{"formula": "a-HfO2 with a surface OH coverage of 6.7 per nm²", "case": "tetrakis(dimethylamido)hafnium adsorbed on a full inhibitor layer of 1,2,4-triazole (bound by triazole + OH* → C2H2N3* + H2O; 4.2 per nm²), less one molecule per cell,, cell footprint 1.19 nm²", "xc": "transition-state theory on ωB97M-V//r2SCAN+rVV10", "remark": "not checked against measurements; one patch of a glass that a learned potential made; with estimated vibrations", "150 °C rate constant for desorption as the intact molecule, as log10(k/s⁻¹)": 9.5, "250 °C rate constant for desorption as the intact molecule, as log10(k/s⁻¹)": 12.4}
{"formula": "TiN (100), bare", "case": "reaction [C4H7O2]* + MoO2Cl2 → Cl* + [C4H7O2]MoO2Cl* at a full inhibitor layer of butanoic acid (bound by nPrCOOH → C4H7O2* + ½ H2; 5.6 per nm²), cell footprint 1.78 nm²", "xc": "optB88-vdW//r2SCAN+rVV10", "remark": "not checked against measurements; from a constrained structure, not a true saddle; the constraint may raise the top", "transition-state energy referenced to the reactants at infinite separation [eV]": 1.12}